an orthorhombic NaBiS2(010) slab in Fdd2, no. 43 (11.6 Å thick film) was studied in PET-MAD-S 1.6+D3(BJ) (machine-learned potential), where its E_surf equals 0.5 J m-2. Within r2SCAN, the (001) surface of In in Im-3m (5.7 Å film) (remark: doubtful: it includes the strain energy of another functional's geometry) is found to have an E_surf of 0.5 J m-2. In experiments on In (I4/mmm), the mean surface energy is 0.6 J/m². a rhombohedral Hg5SSe2Te2(11-20) slab in R3m, no. 160 (8.8 Å thick film) was studied in r2SCAN (remark: doubtful: it includes the strain energy of another functional's geometry), where its E_surf equals 0.1 J m-2. a θ-Al2Cu(101) slab in I4/mcm, no. 140 (9.5 Å thick film) was studied in PET-OMat-S (machine-learned potential), where its E_surf equals 1.1 J m-2. Within PET-MAD-S 1.6 (machine-learned potential), the (11-20) surface of PbCdSSe in R3m (8.5 Å film) is found to have an E_surf of 0.3 J m-2. a monoclinic ordered Sr0.25Ca0.75O(010) slab in C2/m, no. 12 (3.4 Å thick film) was studied in PBE+D3 (remark: doubtful: it includes the strain energy of another functional's geometry), where its E_surf equals 1.3 J m-2. a MgAgAs-type YAuPb(110) slab (7.1 Å thick film) was studied in PBEsol, where its E_surf equals 1.2 J m-2. a monoclinic Hf2Ta3(100) slab in C2/m, no. 12 (6.9 Å thick film) was studied in LDA, where its E_surf equals 2.1 J m-2. a wurtzite InSb(11-20) slab in P63mc, no. 186 (9.4 Å thick film) was studied in MS2 (remark: doubtful: it includes the strain energy of another functional's geometry), where its E_surf equals 0.4 J m-2. Within PBE, the (010) surface of Na3Ag2Cl5 in Immm (11.0 Å film) (remark: doubtful: it includes the strain energy of another functional's geometry) is found to have an E_surf of 0.1 J m-2. The (100) surface of SrAuSi3 in I4mm (6.6 Å film) was studied in MACE-MPA-0 (machine-learned potential), where its E_surf equals 0.7 J m-2. Within PET-OMAD-S (machine-learned potential), a trigonal Ge2SiC(11-20) slab in P3m1, no. 156 (7.2 Å thick film) is found to have an E_surf of 0.8 J m-2. a body-centered cubic Ta(001) slab (14.8 Å thick film) was studied in PBEsol, where its E_surf equals 2.8 J m-2. Experimentally, Ta (Im-3m) has a mean surface energy of 2.5 J/m² (solid at melting point). Within PET-OMat-S (machine-learned potential), the (10-10) surface of TaW2N3 in P-62m (8.6 Å film) is found to have an E_surf of 1.8 J m-2. Within PBE, an orthorhombic TiPdSi2(100) slab in Pmn21, no. 31 (7.8 Å thick film) is found to have an E_surf of 1.1 J m-2. an orthorhombic TiW7(010) slab in Cmmm, no. 65 (11.2 Å thick film) was studied in PET-OMAD-S (machine-learned potential), where its E_surf equals 3.3 J m-2.